DFT-HSE06 predicts that the (100) V₈N surface in P4₂/mnm, tetragonal (17.2 Å thick film) has a density of electronic states g(E) within roughly 0.2 eV on either side of the Fermi level of 0.691 states/eV per atom.
HSE12s gives SrAuAg₂ in R3m, rhombohedral a density of electronic states g(E) within roughly 0.2 eV on either side of the Fermi level of 0.286 states/eV per atom and an avg. Fermi velocity vF of 9.169 10⁵ m/s.
SOGGA11 gives Ge substituting for Ru in RuAl6 in Cmcm (1 in 4) a density of electronic states g(E) within roughly 0.4 eV on either side of the Fermi level of 0.370 states/eV per atom.
r2SCAN+D3(BJ) gives a sheet of NbMoS₂Se₂ in C2/m, monoclinic (layer count 1) a density of electronic states g(E) within roughly 0.2 eV on either side of the Fermi level of 0.491 states/eV per atom.
DFT-PBEsol gives a C_B center in HfRuCo₂B in P2/m, monoclinic (1 out of 6) (remark: doubtful: the average over energy may be far from the value at the Fermi level itself, and can even change the other way) a density of electronic states g(E) within roughly 0.4 eV on either side of the Fermi level of 0.489 states/eV per atom and a DOS spin polarization near EF of -27.46 %.
DFT-r2SCAN predicts that the (100) Ti₂Si surface in I4/mcm, tetragonal (15.2 Å thick film) has an avg. NN distance rNN of 2.551 Å, a slab thickness d between the centres of the outermost atoms of 13.80 Å and a separation of the closest pair of atoms of 2.459 Å.
SG4 predicts that TaMoC₂ in P-6, hexagonal has a density of electronic states g(E) within roughly 0.4 eV on either side of the Fermi level of 0.308 states/eV per atom.
MACE-MPA-0 (machine-learned potential) gives Cd₄ZrTiO₈ in P222₁, orthorhombic a vt (polycrystal) of 2.545 km/s and a θD from elastic constants of 352.5 K.
MACE-MPA-0 (machine-learned potential) gives the (001) Na₂IrO₄ surface in C2/m, monoclinic (5.2 Å thick film) a surface energy γ of 0.4 J m⁻².
DFT-PBEsol gives Sr₂CuO₂ClI in I4mm, tetragonal a lowest optical phonon frequency at Γ (imaginary shown as negative) of 64.80 1/cm.
PET-OMat-S+D3(BJ) (machine-learned potential) predicts that CdHg₆SeS₆ in Imm2, orthorhombic has a θD from elastic constants of 167.6 K.
DFT-r2SCAN predicts that the (100) ZnVO₃ surface in Pnma, orthorhombic (10.2 Å thick film) has a vacuum work function of 4.7 eV.